Calculated properties

With PBEsol, we obtain for ReFeAl (I4mm) a formation enthalpy of -0.25 eV/atom.

Calculations on In5GaAs4Sb2 (P3m1) with PBEsol yield an isotropic shear modulus μ (Hill approximation) of 25.07 GPa, a VRH Young's modulus of 64.65 GPa, an elastic tensor component C$_{11}$ of 88.36 GPa, an elastic tensor component C$_{12}$ of 33.19 GPa, an elastic tensor component C$_{13}$ of 29.60 GPa and an elastic tensor component C$_{33}$ of 99.46 GPa.

Calculations on Ta$_2$NbRu$_3$ (P4/mmm) (5 GPa) with r²SCAN yield a volume change of -1.976 %.

Calculations on Sc2As2Se3Te3 (Pm) (at 4 GPa) with OFR2 (remark: doubtful: the gap is so narrow that the bands may be crossed or inverted) yield a calculated band-gap energy of 0.11 eV.

Calculations on C$_{12}$H$_{12}$Cl$_4$N$_2$Pd (P$\bar{1}$) with HSE06+D3(BJ) (remark: doubtful) yield a direction-averaged hole mass m$_h$ (harmonic mean) of 1.997 m0.

When unstrained HgTe (F-43m) is measured, the refractive index is 3.7. With MN12-L, we obtain for HgTe (P3221) (-3.6% uniaxial strain along [0001]) an onset energy of strong light absorption (abs. coeff. 10/μm) of 1.889 eV, an optical reflectance for 589 nm light of 50.01 %, a refractive index at 589 nm of 5.426, an imaginary part of the refractive index at 589 nm of 1.457, a refractive index at 193 nm of 1.176 and an imaginary part of the refractive index at 193 nm of 1.676.

Calculations on SrAl$_2$ZrO$_6$ (R32) with GW (G₀W₀@r²SCAN) yield a calculated band-gap energy of 5.43 eV.

Calculations on CoFe$_2$Ni$_9$ (P4/mmm) (fixed CoPd$_2$Ni$_9$ cell) with PBEsol yield a magnetic moment per atom of 1.08 μB per atom.